Compound  Space group  Method  Remark  ΔE$_{mix}$ vs. Fm$\bar{3}$m Cs$_2$AgInBr$_6$ and Fm$\bar{3}$m K$_2$AgInBr$_6$ [meV/atom]
CsKAgInBr$_6$  F$\bar{4}$3m, No. 216  HSE06 hybrid DFT  doubtful: it includes the strain energy of another functional's geometry  0.779